MFM capacitor at V = 0 (film: Pca21 Hf0.5Zr0.5O2 (001), both electrodes: NbN (111) with N termination), d = 8 cation planes, ordered cation sublattice, B1-phase NbN strained to be commensurate with the film, one domain, abrupt junctions, P referred to the cubic fluorite parent phase; HSE06 band edges on the r²SCAN+rVV10 line-up (remark: this method missed its lab check; an electrode reconstructed); p-type Schottky barrier with polarisation pointing towards the interface: 1.68 eV